First-principles data

| Formula | Case | Functional | Remark | ¹¹⁵In isotropic hyperfine coupling constant [MHz] | Principal value of A(¹¹⁵In) with the smallest magnitude [MHz] | ¹¹⁵In HFCC (intermediate-magnitude principal component) [MHz] | Principal ¹¹⁵In hyperfine coupling constant of greatest magnitude [MHz] |
|---|---|---|---|---|---|---|---|
| low-density amorphous InGaZnO₄ (5.53 g/cm³) | In atom (neighbours O at 2.07, 2.07, 2.15, 2.16 and 2.29 Å; nearest metal Ga at 2.91 Å; 2.43 Å from the defect) at an O vacancy (charge +1; the missing O was bonded to 3 In; nearest metals In at 2.1 Å, In at 2.3 Å, In at 2.4 Å, Ga at 3.6 Å and Zn at 3.7 Å) | HSE06 on r2SCAN geometries | not checked against measurements; a learned potential made the glass; this method's Ga and In couplings were 30 to 70% too small in two measured radicals; the isotropic part lacks core polarization; this form is never the stable one in HSE06 | 119 | 114 | 115 | 128 |